First-principles data

Al₂Co₃Cu (P3m1, No. 156), at 4.5 GPa by v2-sregTM -> net magnetic moment 0.65 μB/atom
FHNa₂ (P4/mmm, No. 123) by r²SCANh -> onset of strong absorption (10 per μm) 6.421 eV, reflectance at 589 nm 3.566 %, refractive index at 589 nm 1.466, extinction coefficient at 589 nm 0.000, refractive index at 193 nm 2.059, extinction coefficient at 193 nm 0.146
C₁₆H₂₂O₈ (P-1, No. 2), at 3 GPa by GAM -> calculated band gap 2.58 eV
CaO₈P₂Zr (C2/m, No. 12) by r²SCAN0 -> calculated smallest direct gap 6.793 eV
AgS₃SnTl (Cmcm, No. 63), (001) in-plane biaxial strain of +1.6% by PBEsol -> energy relative to the unstrained cell 1.202 meV/atom, mean in-plane stress, positive in tension 0.662 GPa
FO₃SeY (P-1, No. 2) by AM05 -> mean electron effective mass 1.91 m_e
AuCu₄La (F-43m, No. 216) by HSE06 -> calculated band gap 0.00 eV
As₂BaMgOSr₂ (I4mm, No. 107) by PBEsol -> volume 26.0 Å³/atom
AlGaS₄Zn (I-4, No. 82), (001) in-plane biaxial strain of -2.4% by MACE-MPA-0 (machine-learned potential) -> energy relative to the unstrained cell 5.117 meV/atom, mean in-plane stress, positive in tension -1.639 GPa
Mg2Co2Ga3 (C2/m) by LDA (remark: doubtful: it includes the strain energy of another functional's geometry) -> formation energy -0.28 eV/atom
HgPt₂Sc (P4/mmm, No. 123) by PBEsol -> formation energy -0.71 eV/atom
AuCoCu₃In (P3m1, No. 156) by PBEsol -> density of states within about 0.2 eV of the Fermi level 0.817 states/eV per atom, spin polarisation near the Fermi level -55.52 %, largest spin moment on one atom 1.347 μB